Calculated properties

According to DFT-LDA, F4LaRb (R-3m, No. 166) has an a-axis length of 4.152 angstrom, a c of 21.31 angstrom, a calculated density of 4.704 g/cm³, an average nearest-neighbour interatomic distance of 2.398 angstrom, a distance from rubidium to the closest atom in its first coordination shell of 2.727 angstrom and a longest Rb bond length in the first coordination shell of 3.027 angstrom.
At the GW (G₀W₀@LDA) level, zinc-blende ZnS ((001) in-plane biaxial strain of -1.2%) shows a calculated lowest direct bandgap of 3.396 eV. In experiments on unstrained ZnS (cubic, F-43m), the band gap is 3.68 eV (298 K).